Crystal & Space group & Method & Remark & Result \\
\hline
Tl$_3$HoSb$_2$S$_6$ & C2/m, #12 & r²SCAN+rVV10 & - & avg. Bader charge (Tl) 0.60 e; avg. Bader charge (Ho) 1.93 e; avg. Bader charge (Sb) 1.30 e; avg. Bader charge (S) -1.05 e \\
Cs$_2$RbGa$_9$ & I$\bar{4}$m2, #119 & r2SCAN & - & electron density-of-states effective mass 0.48 m₀; electron effective density of states (Nc) at 300 K 8.2e+18 cm⁻³; splitting between the lowest and second-lowest conduction bands 0.56 eV; effective hole mass 0.23 m₀; m$_h$* (DOS) 1.7 m₀; valence band effective density of states N$_v$ at 300 K 5.6e+19 cm⁻³ \\
Na5Cd3F12 & P-62m & HSE06 & - & calculated band gap in one spin channel 6.57 eV \\
C$_{24}$H$_{28}$N$_2$ & P$\bar{1}$, #2 & r²SCAN+rVV10 & - & E$_{form}$ -0.05 eV per atom \\
Ca$_3$Cu$_2$Si$_4$O$_{14}$ & C2/c, #15 & r2SCAN & - & E$_{form}$ -2.62 eV per atom \\
Sr$_2$Zn$_2$Ga$_3$ & C2/m, #12 & r2SCAN & - & optical reflectivity R at 450 nm 51 %; optical reflectivity R at 550 nm 52 %; optical reflectivity R at 633 nm 54 %; optical reflectivity R at 650 nm 54 % \\
C10H10Cl6N2Pt & Ibam & r²SCAN+rVV10 & - & E$_{coh}$ (SOC) 4.55 eV per atom \\
La$_6$Pt$_2$C & P2$_1$/c, #14 & r2SCAN & - & D(E$_F$) with spin-orbit interaction 0.96 per eV per atom; E$_{coh}$ (SOC) 5.22 eV per atom \\
Heusler ScAu$_2$Al & - & r2SCAN & - & position of the reflectivity dip 440 nm; reflectivity at the dip 40 % \\
Pm6TcO12 & R-3 & r2SCAN & - & average electron effective mass 6.90 m₀ \\
CrFePd$_4$ & P4/mmm, #123 & r2SCAN & - & bulk modulus K 167 GPa \\
Ca2Ir2Zn3Ga & Cm & r2SCAN & - & elastic modulus c$_{11}$ 83.6 GPa; elastic modulus c$_{12}$ 41.5 GPa; elastic modulus c$_{13}$ 33.5 GPa; elastic modulus c$_{22}$ 133 GPa; elastic modulus c$_{23}$ 63.0 GPa; elastic modulus c$_{33}$ 61.0 GPa \\
C$_3$H$_{12}$N$_{12}$O$_2$ & P$\bar{1}$, #2 & r²SCAN+SOC & - & spin-orbit-induced spin splitting in the valence band 0.00 meV; linear-in-k valence-band spin-splitting parameter 0.00 eV Å; energy separation of the spin-split conduction bands 0.00 meV; spin-splitting strength α in the conduction band 0.00 eV Å \\
BaCa(CO3)2 & C2/c & r2SCAN & - & Ba 5p orbital occupancy per atom 6.0; occupied Ba 5p band centre relative to the VBM -10.67 eV; C 2p orbital occupancy per atom 1.4; occupied C 2p band centre relative to the VBM -5.93 eV; O 2p orbital occupancy per atom 4.9; occupied O 2p band centre relative to the VBM -3.12 eV \\
PbTiO$_3$ & Imma, #74 & r2SCAN & - & average Bader volume of Pb 18.5 Å³; average Bader volume of Ti 6.8 Å³; average Bader volume of O 11.9 Å³ \\
ZrCoGe & P4/nmm, #129 & r2SCAN & - & optical reflectivity R at 450 nm 43 %; optical reflectivity R at 550 nm 45 %; optical reflectivity R at 633 nm 50 %; optical reflectivity R at 650 nm 51 % \\
ZrRhAg$_2$ & I4/mmm, #139 & r2SCAN & - & optical reflectivity R at 450 nm 60 %; optical reflectivity R at 550 nm 55 %; optical reflectivity R at 633 nm 50 %; optical reflectivity R at 650 nm 49 % \\
Ti$_2$FeIr$_2$AgAl$_2$ & P$\bar{4}$m2, #115 & r2SCAN & - & g(E$_F$) 0.44 per eV per atom \\
Y2NiIrAl & Imm2 & r2SCAN & metallic, and in good metals electrons carry most of the heat & bulk modulus divided by modulus of rigidity 2.86; P-wave velocity V$_P$ 4.61 km s⁻¹; v$_t$ 2.25 km s⁻¹; average elastic wave velocity v$_m$ 2.53 km s⁻¹; θ$_D$ 280 K; minimum lattice thermal conductivity κ$_{min}$ 0.70 W m⁻¹ K⁻¹ \\
NaYb2OsO6 & Pmn21 & r2SCAN & - & average Bader volume of Na 8.8 Å³; average Bader volume of Yb 13.0 Å³; average Bader volume of Os 10.6 Å³; average Bader volume of O 14.6 Å³ \\
Sr$_2$CaNpO$_6$ & P2$_1$/c, #14 & r2SCAN & - & magnitude of the Np spin magnetic moment with spin-orbit coupling 0.94 μB; total spin mag. moment incl. SO coupling 0.95 μB per formula unit \\
Ba$_3$SrCa$_2$Mo$_2$O$_{12}$ & P$\bar{4}$m2, #115 & r2SCAN & - & splitting of the top two valence bands 0.00 eV \\
perovskite-type YRh3B & Pm-3m & r²SCAN+SOC & - & spin magnetisation 0.07 T \\
Y$_3$Ni$_7$Zn$_2$ & R$\bar{3}$m, #166 & r2SCAN & - & average Bader volume of Y 14.7 Å³; average Bader volume of Ni 15.0 Å³; average Bader volume of Zn 13.5 Å³ \\